| compound | theory | remark | electronic reaction energy [eV] | reaction free energy with each gas at 1 bar (200 °C) [eV] | reaction free energy with each gas at 1 bar (300 °C) [eV] | reaction free energy with each gas at 1 bar (400 °C) [eV] |
|---|---|---|---|---|---|---|
| reaction Mo((CH3)3CN)2Cl2(g) + 2 SiH(CH3)3(g) → Mo(s) + 2 SiCl(CH3)3(g) + 2 CH3C(CH2)CH3(g) + 2 H2(g) + N2(g) | optB88-vdW//rev-vdW-DF2 | this method missed its lab check, putting depositions too far uphill | 1.00 | -2.13 | -2.69 | -3.25 |